Simulation summary

According to r2SCAN meta-GGA, amorphous Hf54Y36Sr10 oxynitride with 20% N (remark: a learned potential made the glass) has a zero-frequency dielectric constant of 19.4. At the r2SCAN meta-GGA level, amorphous Ge23Se53S24 (remark: a learned potential made the glass) shows a zero-frequency dielectric constant of 7.04. According to r2SCAN meta-GGA, Ga₀.₄₇Zn₀.₂₉In₀.₂₄Ox glass (remark: a learned potential made the glass) has a zero-frequency dielectric constant of 13.3. At the r2SCAN meta-GGA level, As₀.₃₅Te₀.₅₃S₀.₁₂ glass (remark: a learned potential made the glass) shows a zero-frequency dielectric constant of 23.7. At the r2SCAN meta-GGA level, Si₀.₆₈Sr₀.₂₆P₀.₀₆O₁.₇₇ glass (remark: a learned potential made the glass) shows a zero-frequency dielectric constant of 6.47. According to r2SCAN meta-GGA, Si₀.₅₂Y₀.₃₃Al₀.₀₉La₀.₀₆O₁.₇₆ glass (remark: a learned potential made the glass) has a zero-frequency dielectric constant of 9.26. According to r2SCAN meta-GGA, silicon boron oxynitride glass (B/(Si+B) = 0.22, N/(N+O) = 0.21) (remark: a learned potential made the glass) has a zero-frequency dielectric constant of 4.57. At the r2SCAN meta-GGA level, amorphous Hf78Sc22 oxide (remark: a learned potential made the glass) shows a zero-frequency dielectric constant of 19.6.